DFT results

Formula & Space group & System & Functional & Remark & Result \\
\hline
LaGa3 & P63/mmc & - & DFT-HSE06 & - & density of states within about 0.4 eV of the Fermi level 0.250 states/eV per atom \\
monoclinic NaGaAs & C2/m & (001) surface, 7.1 Å film & HISS & - & calculated smallest direct gap 1.602 eV \\
cubic TiPdNi$_4$ & F$\bar{4}$3m & neutral V$_{Ti}$, 24-atom cell, from the pure elements & DFT-HSE06 & doubtful: it includes the strain energy of another functional's geometry & formation energy 5.2 eV \\
Zr2InSn & P4/mmm & neutral Sn vacancy, 32-atom cell & DFT-r2SCAN & - & density of states within about 0.4 eV of the Fermi level 0.566 states/eV per atom \\
tetragonal Fe$_5$CoPt$_2$ & I4/mmm & neutral V$_{Co}$, 32-atom cell, from the pure elements & DFT-r2SCAN & doubtful: it includes the strain energy of another functional's geometry & formation energy 1.4 eV \\
Ta3Ni & Pm-3n & Co substituting for Ni, 1 in 8 & DFT-r2SCAN & - & density of states within about 0.4 eV of the Fermi level 0.931 states/eV per atom \\
B1 magnesium telluride & - & - & DFT-PBEsol & doubtful & mean electron effective mass 0.21 m_e \\
tetragonal Pd$_2$Ni$_2$AsP & P4mm & - & DFT-PBEsol & - & elastic constant C33 270.1 GPa; elastic constant C44 13.03 GPa; Poisson's ratio (Hill average) 0.457; longitudinal speed of sound in a polycrystal 4.668 km/s; transverse speed of sound in a polycrystal 1.314 km/s; elastic Debye temperature 189.0 K \\